Relaxed structures from a DFT study of gaseous SeMe(NEt2); name: (diethylamido)(methyl)selenium

They can include metastable forms and fragments. An ion may have rearranged or come apart. Learned potentials proposed many of the starting structures.

The neutral form of SeMe(NEt2) (5 C, 13 H, 1 N and 1 Se atoms, singlet), relaxed in ωB97X-D3(BJ):
20
pbc="F F F"
Se -0.495 0.708 1.476
C -0.065 2.358 0.546
H -0.679 2.481 -0.357
H -0.303 3.169 1.25
H 1.002 2.41 0.292
C -2.447 -0.811 -0.622
C -0.988 -0.547 -0.967
N -0.101 -0.556 0.2
C 1.311 -0.623 -0.186
C 2.25 -0.904 0.978
H -2.873 0.001 -0.015
H -2.542 -1.748 -0.052
H -3.041 -0.9 -1.545
H -0.895 0.398 -1.542
H -0.627 -1.347 -1.635
H 1.63 0.296 -0.721
H 1.391 -1.445 -0.918
H 1.925 -1.804 1.523
H 2.277 -0.068 1.691
H 3.272 -1.071 0.603

The cation of SeMe(NEt2) (5 C, 13 H, 1 N and 1 Se atoms, charge +1, doublet), relaxed in ωB97X-D3(BJ):
20
pbc="F F F"
Se -0.492 -1.115 -1.571
C -2.36 -0.98 -1.154
H -2.576 -1.481 -0.202
H -2.686 0.067 -1.152
H -2.857 -1.519 -1.974
C -0.686 2.044 0.161
C -0.455 0.638 0.71
N 0.262 -0.206 -0.251
C 1.734 -0.235 -0.214
C 2.249 -1.198 0.85
H 0.266 2.537 -0.087
H -1.197 2.653 0.921
H -1.311 2.026 -0.745
H -1.401 0.15 0.98
H 0.164 0.666 1.619
H 2.071 0.797 -0.026
H 2.097 -0.522 -1.213
H 1.901 -0.919 1.856
H 3.349 -1.175 0.856
H 1.926 -2.228 0.637

The anion of SeMe(NEt2) (5 C, 13 H, 1 N and 1 Se atoms, charge -1, doublet), relaxed in ωB97X-D3(BJ):
20
pbc="F F F"
Se -0.729 -1.474 -2.594
C 1.213 -1.321 -2.338
H 1.576 -0.32 -2.626
H 1.749 -2.063 -2.951
H 1.492 -1.491 -1.285
C -0.941 -1.441 2.31
C -0.299 -0.768 1.103
N -0.548 0.647 1.075
C 0.03 1.256 -0.09
C -0.217 2.759 -0.135
H -0.558 -1.019 3.254
H -0.743 -2.526 2.305
H -2.033 -1.294 2.292
H 0.798 -0.954 1.095
H -0.666 -1.213 0.147
H 1.12 1.039 -0.131
H -0.388 0.75 -0.992
H 0.221 3.263 0.744
H 0.221 3.201 -1.045
H -1.298 2.968 -0.14
